bare (110)-oriented tungsten surface, surface W atom (bonded to 10 W, and to B of the adsorbate; level with the adsorbate-free surface's top heavy atom) beside the adsorbed product of the step BCl3 → BCl2* + Cl*, at a coverage of 0.88/nm²; r²SCAN+rVV10 (remark: the product may have lower forms); lower end of the W–W bond-length range 2.66 angstrom; maximum W–W bond length 3.26 angstrom; d(W–B_ads) 2.19 angstrom